Calculated properties

Crystal	Space group	Theory	Compression modulus [GPa]
Co2Fe8Ba3K2As10	C2/m, no. 12	r2SCAN meta-GGA	50
MgTeO3	R-3, no. 148	r2SCAN+rVV10	40
GaCo4	I4/m, no. 87	r2SCAN meta-GGA	185
Ti7TaC8	Fm-3m	r2SCAN meta-GGA	273
Zr4YO9	P1, no. 1	r2SCAN meta-GGA	191
CuCo2Y	R-3m, no. 166	DFT (PBEsol)	137
SnInAu2ScTh	P3m1, no. 156	r2SCAN meta-GGA	91
In8Tl3AuCs8	R-3c, no. 167	r2SCAN+rVV10	13
ordered V3Sb0.5P0.5	F4_132, no. 210	r2SCAN meta-GGA	202
Cu2PdLa	Cmcm, no. 63	r2SCAN+rVV10	98
Sn2Al3Nb15	P2/m, no. 10	r2SCAN meta-GGA	166
Tm2S3	C2/m	r2SCAN meta-GGA	29